Simulation summary

HSE06 predicts that H interstitial adjacent to the In-terminated InP(001)/Al2O3 interface (1.7 Å into the InP from interface 2, the lower cation-terminated (001) face of InP against Al2O3, bonded to 1 P at charge +1, bonded to 1 P at charge -1) (remark: one site in one model; shallow levels aren't counted) has a q (E_VBM ≤ EF ≤ E_CBM, InP) of 1 e.